First-principles data

Experimentally, ScAl3C3 (P63/mmc) has a = 3.355, c = 16.776 Å. Calculations on ScAl3C3 (P63/mmc) with r²SCAN yield a unit cell dimension a of 3.346 Å, a c-axis lattice parameter of 16.72 Å, a density of 3.317 g/cm³, a mean NN distance of 2.060 Å, a shortest center-to-vertex distance in the C coordination polyhedron of 1.932 Å and a longest center-to-vertex distance in the C coordination polyhedron of 2.058 Å.